Simulation summary

## a-InGaZnO4 at a low density of 5.53 g/cm³, In atom (bonded to 6 O; 3.94 Å from the defect) at an O vacancy (charge 0; the missing O was bonded to 4 In; nearest metals In at 2.0 Å, In at 2.1 Å, In at 2.5 Å, In at 2.5 Å and Ga at 3.5 Å)
r²SCAN results
remark: such values missed their lab check, which had only other elements; a learned potential made the glass
nuclear quadrupole interaction constant C_Q(¹¹⁵In): 149 MHz
quadrupole asymmetry parameter η: 0.43